First-principles data

Within DFT-PBEsol, lithium-site zinc (4-fold site) in LiH₂N (space group C2, monoclinic) (1 in 8) is found to have a substitution energy of 2.49 eV. Bi substituting for Se (next to 3 Sn) in SnZnSe2 (space group R3m) (1 in 14) was studied in MACE-MPA-0 (machine-learned potential) (remark: doubtful: it includes the strain energy of another functional's geometry), where its substitution energy equals 0.93 eV. Zirconium-site vanadium in MoZrS₄ (space group P6̄m2, hexagonal) (1 in 4) was studied in DFT (LDA) (remark: doubtful: it includes the strain energy of another functional's geometry), where its substitution energy equals 1.12 eV. Within LAK, aluminum-site gallium in B2 AlIr (1 in 16) (remark: doubtful: it includes the strain energy of another functional's geometry) is found to have a substitution energy of 1.33 eV. Nickel-site lithium in nickel monoaluminide (space group R3̄m, rhombohedral) (1 in 16) was studied in DFT-PBE, where its substitution energy equals 0.79 eV. Aluminum-site cadmium (14-fold site) in Al₃Cu₂Ir (space group C2/m, monoclinic) (1 in 12) was studied in DFT (r2SCAN) (remark: doubtful: it includes the strain energy of another functional's geometry), where its substitution energy equals 1.03 eV. In substituting for Mg (4-fold site) in Mg2Hf3O8 (space group P63mc) (1 in 4) was studied in DFT (LDA) (remark: doubtful: it includes the strain energy of another functional's geometry), where its substitution energy equals 4.20 eV. Nitrogen-site oxygen in δ-tungsten mononitride (1 in 18) was studied in DFT (LDA) (remark: doubtful: it includes the strain energy of another functional's geometry), where its substitution energy equals 0.00 eV.